DFT results

| compound | symmetry | method | average DOS within approximately ±0.4 eV of the Fermi level [states/eV per atom] |
|---|---|---|---|
| Ti5In3 | Cmmm | DFT-PBEsol | 1.218 |